Calculated properties

compound  space group  case  method  remark  result
Al4In3P4As3  No. 160  in the In3Ga4P4As3 lattice  r2SCAN  -  mean nearest-neighbour (NN) spacing 2.446 Å; ⟨d⟩ from the Al site to its 4 NNs 2.446 Å
SnIn4Sb  No. 99  -  HSE06  -  calculated E_gap 0.00 eV
Zn2HgMgSe4  No. 156  -  AM05  -  harmonic mean of the directional hole effective masses 0.200 m₀
Ta2Mo  C2/m  -  LDA (VWN)  -  electronic density of states near the Fermi level (within about 0.2 eV) 0.943 states/eV per atom; average Fermi velocity 4.824 10⁵ m/s
PtPd2Te3Se3  No. 146  -  PBEsol  -  cell volume per atom 21.6 Å3/atom
In2Se  No. 166  in the In2S lattice  BLYP  -  electronic density of states near the Fermi level (within about 0.2 eV) 0.145 states/eV per atom
NiRh2MgC  No. 123  biaxial ε∥ = -1.6%, (110) plane  r2SCAN  without LO-TO splitting  highest optical phonon frequency at Γ 601 1/cm
TiTaSi2  No. 38  in the ZrTiSi2 lattice  r2SCAN+SOC  -  electronic density of states near the Fermi level (within about 0.2 eV) 0.624 states/eV per atom; average Fermi velocity 3.634 10⁵ m/s
AlIn5Sb6  No. 115  -  HSE06  -  calculated direct gap Eg,dir 0.587 eV
Sn4CGe3  No. 38  -  HSE06  -  electronic density of states near the Fermi level (within about 0.4 eV) 0.210 states/eV per atom
YLaAl4  F-43m  -  SOGGA  -  frequency of the lowest Γ-point optical mode (negative values denote imaginary frequencies) 134.4 1/cm
Al5W  No. 155  +2.4% strain applied along the [1-100] axis  SCAN  -  electronic density of states near the Fermi level (within about 0.2 eV) 0.245 states/eV per atom
ZnNb2C  No. 194  -  PBEsol  -  electronic density of states near the Fermi level (within about 0.2 eV) 0.381 states/eV per atom
Al2PdIr2FeTi2  No. 115  biaxial ε∥ = +2%, (001) plane  SevenNet-l3i5 (machine-learned potential)  without LO-TO splitting  highest optical phonon frequency at Γ 335 1/cm
L12 Mn3Ge  -  biaxial ε∥ = +1%, (001) plane  PBEsol  -  cell volume per atom 11.6 Å3/atom
Nb2Se5  No. 15  -  PBEsol  -  cell volume per atom 22.9 Å3/atom